Calculations on Mn5Ge2 [C2/c, monoclinic] with HSE yield a DOS within ~0.4 eV of E_F of 0.390 states/eV per atom, a spin polarisation near the Fermi level of -32.72 % and a maximum local spin moment of 4.075 Bohr magnetons. Experiment gives Mn5Ge2 (κ) an ordered moment of 2.02 μB (for Mn, second Mn sublattice). Calculations on CuPd6Fe [P4/mmm, tetragonal] with DFT-LDA yield a total magnetic moment per atom of 0.52 μ_B/atom. With DFT-LDA, we obtain for Ir2Cd2RbKCl12 [C2, monoclinic] (remark: doubtful: it includes the strain energy of another functional's geometry) a formation energy from the elements of -1.35 eV per atom. With DFT-LDA, we obtain for Tl2NaSbO4 [I-4] (remark: doubtful: it includes the strain energy of another functional's geometry) a formation energy from the elements of -1.27 eV per atom. With HISS, we obtain for Mn4P3 [C2/m, monoclinic] a computed energy gap of 0.00 eV. Calculations on TiZrHfSe6 [Cm, monoclinic] with rev-vdW-DF2 yield an atomic volume of 23.9 A^3/atom. With r²SCAN, we obtain for γ-Ta2Ba4O9 [P6_3/m, hexagonal] (uniaxial ε_[1-100] = +2.4%, ε_⊥ = 0) a static ε_r of 18.4. Calculations on CuPt2Mo [I4/mmm, tetragonal] with GGA-PBEsol yield a formation energy from the elements of -0.19 eV per atom. Calculations on AlInZn3Se6 [R3, rhombohedral] (+3% (0001) biaxial strain) with GGA-PBEsol yield a m_e* of 0.13 m₀. With r²SCAN, we obtain for BaCa2Hg4 [Immm] a ρ of 8.141 g/cm3, a mean nearest-neighbor separation of 3.136 Å, a unit cell dimension a of 4.005 Å, a lattice parameter b of 4.983 Å, a lattice constant c of 20.85 Å and a mean Ca-site bond distance (CN = 7) of 3.245 Å. Calculations on VMn3Ag3S8 [R-3m, rhombohedral] (+1.5% (0001) biaxial strain) with HSE yield a maximum local spin moment of 3.998 Bohr magnetons. Calculations on GaBN2 [P3m1, trigonal] with GGA-PBEsol yield an incompressibility of 246 GPa.